Compound & Symmetry & System & Functional & Work function [eV] \\
\hline
Zr$_{2}$V$_{3}$Pt(10-10) slab & #194 & film thickness 13.2 Å & r2SCAN+SOC & 3.6 \\